Simulation summary

Calculations on Re_5/TiC(100) (clean surface) (adsorption only, no surface reaction) with r2SCAN+rVV10 (remark: this method missed its lab check) yield a heaped or upright form energy, taken relative to the flat-lying form of -0.03 eV. With RPBE, we obtain for a 5-atom Mg cluster on the bare (001) surface of tetragonal, β-Mo2N-type W2N (adsorption only, no surface reaction) (remark: the same calculation in r2SCAN+rVV10 missed its lab check; a larger cell may hold a lower, longer shape; the surface is metastable, as it has a lower form) a heaped or upright form energy, taken relative to the flat-lying form of 0.94 eV. Calculations on a 5-atom Bi cluster on bare RuO2(110) (unreacted with the surface) with RPBE (remark: the same calculation in r2SCAN+rVV10 missed its lab check; the slab's magnetism may be an artefact) yield a heaped or upright form energy, taken relative to the flat-lying form of 0.18 eV. With rev-vdW-DF2, we obtain for an adsorbed magnesium cluster of 5 atoms on single-layer MoSe2 (adsorption only, no surface reaction) (remark: the same calculation in r2SCAN+rVV10 missed its lab check) a heaped or upright form energy, taken relative to the flat-lying form of 0.46 eV.